DFT results

## clean Si(100)-p(2×2) with buckled dimers, one impact of a neutral 25 eV N atom, incident along the normal, on a line that passes 1.79 Å from Si at the top and 0.84 Å from Si 1.4 Å below the top, slab at 0 K
RPBE on r2SCAN geometries results
remark: not checked against measurements; not converged with the k-mesh; one trajectory, not a mean
lasting energy change (of the relaxed slab holding the N and whatever left it, at rest, over the untouched slab and the free projectile): 1.21 eV